Simulation summary

Formula, Space group, Case, Method, Remark, Result
S + Ag system (two neutral atoms in free space), -, "collision: head-on, energy: CM frame, electronic state: lowest found", scalar-relativistic CCSD(T), not checked against measurements, internuclear separation at closest approach for E = 1000 eV 0.556 Å; internuclear separation at closest approach for E = 3000 eV 0.3796 Å
"In-Ga-Zn oxide (amorphous, 3:1:2 metal atomic ratio)", -, "O atom (bonded to 3 Ga; 3.04 Å from the defect) at interstitial H (charge -1; as a hydroxyl; nearest metals Ga at 2.5 Å, In at 2.8 Å, Zn at 2.8 Å, Zn at 3.2 Å and Ga at 3.3 Å)", r²SCAN, "such values missed their lab check; a learned potential made the glass; it may ionize in a larger cell; metals trap two of the electrons, and in HSE06 such forms are almost never as stable as charge +1", C_Q(¹⁷O) 6.06 MHz; EFG asymmetry parameter η 0.20
amorphous In2O3, -, "O atom (bonded to 4 In; 3.33 Å from the defect) at an O vacancy holding one H (charge +1; as H on metal; the missing O was bonded to 3 In; nearest metals In at 1.9 Å, In at 2.3 Å, In at 2.4 Å, In at 3.4 Å and In at 4.0 Å)", r²SCAN, such values missed their lab check; a learned potential made the glass, C_Q(¹⁷O) 4.62 MHz; EFG asymmetry parameter η 0.41
"In-Ga-Zn oxide (amorphous, 1:3:2 metal atomic ratio)", -, "O vacancy (charge +1; the missing O was bonded to 1 In and 2 Ga; nearest metals Ga at 1.8 Å, Ga at 1.9 Å, In at 2.7 Å, Zn at 3.4 Å and In at 3.5 Å)", HSE06 on r2SCAN geometries, not checked against measurements; a learned potential made the glass; this form is never the stable one in HSE06, "standard deviation of the full EPR spectrum due to In, Ga and H hyperfine splittings 46.3 mT; square root of the second central moment of the full EPR spectrum due to In, Ga and H hyperfine interactions without the nucleus contributing most 32.4 mT; spin participation ratio (as a fraction of a cell of about 170 atoms) 0.047"
"methylated a-SiO2 slab modeling SiOCH, bearing 2.8 Si-CH3 groups and 1.4 OH groups per nm²", -, "reaction O-H* + Si2Cl6 → O-Si(SiCl3)Cl2* + HCl, 1.45 nm² surface unit cell", HSE06-D3(BJ)//r2SCAN+rVV10, not checked against measurements; one patch of a glass that a learned potential made; the slab may have a lower form, ΔEr for forming the adsorbed products from the non-interacting reactants -0.89 eV; reaction energy from the separated reactants to the separated products -0.75 eV; product desorption energy 0.14 eV
aqueous Ge-Si oxidation by CH3CO3H (SiGe cluster model: GeH2(OH)-SiH3), -, "1 M etchant, +3 explicit H2O, multi-step oxidation", LC-ωPBE-D3(BJ)/SMD//B3LYP-D4, this method missed its lab check; ωB97M-V's barriers for Ge and SiGe are far above those from measured etch rates, ΔG‡ at 25 °C (maximum rise in G from the reactants or any prior minimum) 101.7 kJ/mol; log10(k_Eyring/s⁻¹) per bond at 25 °C with 1 mol/L etchant -5.0
Ir(C2H4) adsorbed on Ir(111) precovered with 9.7 Zn per nm², -, 1.03 nm² cell, rev-vdW-DF2, -, "shortest interfacial Ir–Zn bond, adsorbate Ir to surface Zn 2.62 Å; shortest adsorbate-surface Ir-Ir bond length 2.70 Å; d_max(Ir-C) within the adsorbate 2.18 Å; intra-adsorbate C–H bond length 1.09 Å; internal C-C bond length of the adsorbate 1.42 Å"
"monoclinic ZrO2(-111), hydroxylated (4.5 bridging OH per nm²)", -, "reaction [C4H9S]* + Ru(tmm)(CO)3 → [C4H9S]Ru(tmm)(CO)2* + CO (Ru(tmm)(CO)3 = tricarbonyl(trimethylenemethane)ruthenium) at a full inhibitor layer of butanethiol (bound by BuSH + OH* → C4H9S* + H2O; 3.0 per nm²), less one molecule per cell,, in-plane cell area 1.33 nm², pressure of the gas 10 Pa", transition-state theory on HSE06-D3(BJ)//r2SCAN+rVV10, not checked against measurements; an unconfirmed saddle; with estimated vibrations, Arrhenius activation energy for reaction from the adsorbed state (250 °C) 1.77 eV; log10(k/s⁻¹) from the adsorbed state at 250 °C -3.9; log10 of the reverse rate constant in s⁻¹ at 250 °C 4.0; log10 of the reactive sticking probability at 250 °C -12.3
zinc-blende GaAs, F-43m, "Y on Ga's site, neutral", r2SCAN + T-matrix and Boltzmann transport, this method missed its lab check, defect concentration nd that lowers κL by 10% at room temperature 4e+18 per cm³; defect concentration nd that lowers κL by 50% at room temperature 1e+20 per cm³
Pca2₁ Hf0.5Zr0.5O2 with 18.8% Ti on the cation sites, -, "at zero stress, one Hf13Zr13Ti6O64 SQS realization, spatially uniform switching, roles of polar and spacer layers exchanged", r2SCAN+rVV10, -, average anion displacement relative to the cations 0.493 Å; path-averaged Z* per anion -1.95 e
a-InGaZnO4 at a low density of 5.53 g/cm³, -, "Zn atom (bonded to 4 O; 3.72 Å from the defect) at interstitial H (charge +1; as a hydroxyl; nearest metals In at 2.6 Å, In at 2.6 Å, Ga at 2.8 Å, Zn at 3.1 Å and In at 3.1 Å)", r²SCAN, such values missed their lab check; a learned potential made the glass; includes a lasting rearrangement of the glass, C_Q(⁶⁷Zn) -22.1 MHz; EFG asymmetry parameter η 0.30
gas-phase dissociative ionization e⁻ + SiF2(OtBu) → SiF(OtBu) + F⁺ + 2 e⁻, -, -, PBE0-D3(BJ)//ωB97X-D3(BJ), not checked against measurements, thermochemical threshold at 0 K 21.97 eV